r2SCAN+rVV10 gives Fd-3m NdMg2(111) on Pnma GdAlO3(110) a shortest distance across the interface of 2.11 Å and a dipole-induced potential shift at the interface of 0.14 eV. r2SCAN+rVV10 gives TiAl (101)/V-terminated V₂AlC (0001) an ideal work of separation of 4.48 J/m2, a W_adh (upper limit 2 × metal surface energy) of 4.09 J/m2, a Young–Dupré contact angle of 0 degrees and an equilibrium interfacial distance d0 of 2.22 Å.